- Al4Zr2C5 (R-3m, #166), neutral C vacancy (V_C) (next to 3 Al and 3 Zr), 33-site supercell: GGA-PBEsol D(E) averaged from about 0.4 eV below to about 0.4 eV above EF 0.161 states/eV per atom
- MgNiO2 (C2/m, #12), neutral O vacancy (V_O) (next to 2 Mg and 4 Ni), 24-atom supercell, elemental reference states: GGA-PBE (remark: doubtful) ΔEf 3.46 eV
- Si2CGe (R3m, #160): GFN1-xTB (tight binding) (remark: doubtful: it relaxed to a cell whose proportions differ from the given one's by over 8%) D(E) averaged from about 0.4 eV below to about 0.4 eV above EF 0.124 states/eV per atom
- MgZnO2 (R-3m), (11-20) surface, 4.6 Å film: PBE+D3(BJ) (remark: doubtful: it includes the strain energy of another functional's geometry) specific surface energy 2.55 J/m^2
- M'-yttrium tantalate, (010) surface plane, slab thickness = 16.6 Å: GGA-PBEsol (remark: doubtful: it includes the strain energy of another functional's geometry) specific surface energy 0.75 J/m^2
- AlB3Sb3As (R3m, #160): r2SCAN meta-GGA (remark: doubtful: so small a gap may close between the k-points) computed electronic band gap 0.04 eV
- Sb4S3SeTe2 (Pm, #6): PBE+D3(BJ) a-axis length 6.980 Å, lattice constant b 4.039 Å, c-axis lattice parameter 9.715 Å, density 5.716 g/cc, mean nearest-neighbour distance 2.784 Å, angle β between the conventional lattice vectors a and c 103.3 °
- RuNiSi4 (P4/mmm, #123), (101) surface plane, slab thickness = 6.4 Å: GGA-PBEsol D(E) averaged from about 0.2 eV below to about 0.2 eV above EF 0.421 states/eV per atom
- HfZrSeS3O2, As incorporated on the O sublattice (As_O) (next to 1 S) in a sheet, biaxial strain ε∥ = -2%, As doping level 12.5%: GGA-PBE thickness between the outermost atoms 6.469 Å, average distance from the dopant site to its nearest neighbor 2.264 Å, relative change in area per atom 0.000 %
- SnGe2SeTe2 (P3m1, #156), (11-20) surface plane, slab thickness = 6.3 Å: GGA-PBEsol IP 4.64 eV
- Cr3Te2Se (P-6m2, #187), (11-20) surface plane, slab thickness = 3.8 Å: GGA-PBEsol magnetic moment 1.97 Bohr magnetons per atom
- Cu3Au-type PdCu3: GGA-PBE a-axis length 3.720 Å, density 9.582 g/cc, mean nearest-neighbour distance 2.630 Å, mean Pd–neighbor distance (12 nearest neighbors) 2.630 Å [experimental value: a = 3.65 Å (L1_2)]
- ordered Hf0.25Ti0.75O2 (Cmmm, #65), neutral O vacancy (V_O) (site 1 of 3), 24-site supercell: GGA-PBEsol average outward relaxation of the first-neighbor shell around the defect 0.345 Å, largest displacement magnitude among host-lattice atoms 0.457 Å
- wurtzite MgTe (P63mc), Ga substituting for Mg, 25% Ga: GGA-PBEsol a-axis length 4.649 Å, c-axis lattice parameter 7.073 Å, ⟨dNN⟩ (dopant site, 4-fold coordination) 2.741 Å, relative change in mean atomic volume -0.947 %
- In2GaAsP2 (Cc, #9): r2SCAN meta-GGA a-axis length 7.131 Å, lattice constant b 12.36 Å, c-axis lattice parameter 7.092 Å, angle β between the conventional lattice vectors a and c 109.2 °
- ordered KCl0.5I0.5 (R-3m, #166), (11-20) surface plane, slab thickness = 11.4 Å: HSE06@PBE computed electronic band gap 4.69 eV
- MnFeNi2 (P4/mmm, #123), Cu incorporated on the Ni sublattice (Cu_Ni), doped with 12.5% copper: GGA-PBE (remark: doubtful) D(E) averaged from about 0.4 eV below to about 0.4 eV above EF 0.888 states/eV per atom, DOS spin polarization near EF -36.04 %, net spin magnetic moment per cell 29.55 Bohr magnetons
- InPbTe2, (110) film, about 13 Å thick ({100} on the underlying cubic axes), with Ge for the outermost Pb: GGA-PBEsol (remark: doubtful) D(E) averaged from about 0.2 eV below to about 0.2 eV above EF 0.385 states/eV per atom
- TiSnS4 (P2/m), sheet, 2 layers: PBE+D3(BJ) (remark: doubtful) D(E) averaged from about 0.2 eV below to about 0.2 eV above EF 0.122 states/eV per atom
- TeSe (P4/mmm, #123): GGA-PBEsol volume per atom 26.4 Å³/atom
- Mg2SiGeN4 (Pc, #7): GGA-PBE volume per atom 11.5 Å³/atom
- InGa3Al2N6 (P3m1), neutral N interstitial, 36-atom cell: HSE06@PBE computed maximum bandgap in the neighbourhood of the Fermi energy 1.180 eV, computed ε(lowest unoccupied) − ε(highest occupied) 1.180 eV, net spin magnetic moment per cell 1 Bohr magnetons, highest spin moment of any atom 0.223 Bohr magnetons
- ordered InSe0.5S0.5 (P-3m1, #164): HSE06 hybrid DFT computed Eg^dir 1.402 eV
- AlIn2GaTe3Se (Immm): GGA-PBEsol ΔHf -0.27 eV per atom
- nickel disilicide (NiSi2), film, in (111) orientation,, approximately 9 Å thick, with Pt on the outermost Si sites: r2SCAN meta-GGA D(E) averaged from about 0.2 eV below to about 0.2 eV above EF 0.404 states/eV per atom
- ditantalum silicide (Ta2Si) (I4/mcm, #140), (101) surface plane, slab thickness = 3.9 Å: GGA-PBEsol D(E) averaged from about 0.2 eV below to about 0.2 eV above EF 0.861 states/eV per atom
- InGa5N6 (Cm, #8), neutral N vacancy (V_N) (site 1 of 6), 36-site supercell: GGA-PBEsol average outward relaxation of the first-neighbor shell around the defect -0.084 Å, largest displacement magnitude among host-lattice atoms 0.240 Å
- silver indium telluride (AgInTe2) (I-42d, #122), (110) surface plane, slab thickness = 4.5 Å: GGA-PBEsol specific surface energy 0.27 J/m^2
- Ru3Rh4 (C2/m, #12), (100) surface plane, slab thickness = 13.4 Å: GGA-PBEsol (remark: doubtful: it includes the strain energy of another functional's geometry) specific surface energy 3.06 J/m^2
- zinc-blende TlBi, (110) surface plane, slab thickness = 9.9 Å: GGA-PBE work function 4.20 eV
- CoPtRhCuAl8 (Cmmm, #65): SCAN D(E) averaged from about 0.4 eV below to about 0.4 eV above EF 0.395 states/eV per atom
- ordered Ge0.5Si0.5O2 (I4_1md, #109), B incorporated on the Ge sublattice (B_Ge), substituted fraction x = 1/6: SCAN (remark: doubtful) net spin magnetic moment per cell 0.467 Bohr magnetons, highest spin moment of any atom 0.170 Bohr magnetons